First-principles data

| Compound | Case | Functional | Remark | Result |
|---|---|---|---|---|
| reaction Mo((CH3)3CN)2(N(CH3)2)* → Mo((CH3)3CN)2* + N(CH3)2* on Si-terminated Mo3Si(110) | - | RPBE//rev-vdW-DF2 | - | transition-state energy relative to the adsorbed reactant 0.84 eV |
| decomposition of surface-bound CC(O)CO to surface-bound CC(C)O and oxygen adatom on Mo(111) | - | RPBE//rev-vdW-DF2 | - | transition-state energy relative to the adsorbed reactant 0.84 eV |
| dissociation step *CCCCC → *CCCC + *C on the (110) facet of IrAl terminated by both Al and Ir | - | rev-vdW-DF2 | this method missed its lab check | transition-state energy relative to the adsorbed reactant 2.03 eV |
| reaction Ni(dmap)* → Ni(CH3N(CH3)CHCH(CH3)O)* + H* on Si-terminated NiSi2(111) | dmap: 1-dimethylamino-2-propoxide | rev-vdW-DF2 | this method missed its lab check; the barrier may be too low, as DFT didn't follow the whole path | transition-state energy relative to the adsorbed reactant 1.87 eV |
| formation of N(CH3)2* and NH2* from (CH3)2NNH2* on the Mo/N-terminated (001) facet of β-phase Mo2N | - | r²SCAN+rVV10//rev-vdW-DF2 | the same calculation in rev-vdW-DF2 missed its lab check | transition-state energy relative to the adsorbed reactant 0.26 eV; E<sub>TS</sub> − E(gas-phase reactant) -1.76 eV |
| decomposition of surface-bound HCOOH to surface-bound HCOO and hydrogen adatom on Ru(10-11) | - | r²SCAN+rVV10//rev-vdW-DF2 | the same calculation in rev-vdW-DF2 missed its lab check | transition-state energy relative to the adsorbed reactant 0.55 eV; E<sub>TS</sub> − E(gas-phase reactant) -0.81 eV |
| the reaction TiF4* → TiF3* + F* on Al-terminated Al3Ti(110) | - | RPBE//rev-vdW-DF2 | - | transition-state energy relative to the adsorbed reactant 0.93 eV; E<sub>TS</sub> − E(gas-phase reactant) -0.31 eV |
| SiI<sub>3</sub>CH<sub>3</sub>* dissociation to SiI<sub>2</sub>CH<sub>3</sub>* + I* on Si-terminated PtSi(011) (cell axes ordered b < a < c) | - | rev-vdW-DF2 | this method missed its lab check | transition-state energy relative to the adsorbed reactant 0.15 eV; E<sub>TS</sub> − E(gas-phase reactant) -0.54 eV |
| decomposition of surface-bound CHCH<sub>2</sub>CHC to surface-bound CCH<sub>2</sub>CHC and hydrogen adatom on Rh(211) | - | RPBE//rev-vdW-DF2 | - | transition-state energy relative to the adsorbed reactant 0.52 eV |
| elementary step CH<sub>2</sub>* → CH* + H* on the N-terminated (10-11) surface of ε-phase TaN | - | r²SCAN+rVV10//rev-vdW-DF2 | the same calculation in rev-vdW-DF2 missed its lab check | transition-state energy relative to the adsorbed reactant 0.37 eV |
| reaction cyclo[CH(SiI)CHCHCHCH]* → (Cp)* + SiI* on Sc/Si-terminated ScSi(010) (axes c < a < b) | - | optB88-vdW//rev-vdW-DF2 | the same calculation in rev-vdW-DF2 missed its lab check; the path may rise further; a lower path, on which other bonds change too, may exist; the barrier may be far too high, as the path may not begin at the reactant's lowest pose; only an estimate, as no saddle converged | transition-state energy relative to the adsorbed reactant 0.79 eV |
| CCHCHCHCHC(ads) → 2 CHCHC(ads) on Ir(111) | - | RPBE//rev-vdW-DF2 | - | transition-state energy relative to the adsorbed reactant 1.63 eV |